DFT results

[r²SCAN] La-Pt-Au compound La4Pt5Au2 (P2/m, no. 10): volume-normalized absorption cross section of a small nanosphere in water (400–700 nm) = 15 μm²/μm³, volume-normalized absorption cross section of a small nanosphere in water (700–1350 nm) = 7.9 μm²/μm³
[HSE] Al3Sc3C2O5 (P63/mmc, no. 194): computed bandgap = 1.20 eV
[r²SCAN] InGaMoO6 (P42nm): principal EFG component Vzz at the In site = -6.05 ×10²¹ V/m², quadrupole asymmetry parameter for indium = 0.78, size of the In NMR quadrupolar coupling CQ = 113 MHz, In NQR frequency ν_NQR (highest line) = 17.9 MHz, principal EFG component Vzz at the Ga site = -1.38 ×10²¹ V/m², quadrupole asymmetry parameter for gallium = 0.62
[r²SCAN] SrCu4Si2 (Cmmm): average Bader volume of Sr = 17.0 Å³, average Bader volume of Cu = 14.0 Å³, average Bader volume of Si = 18.4 Å³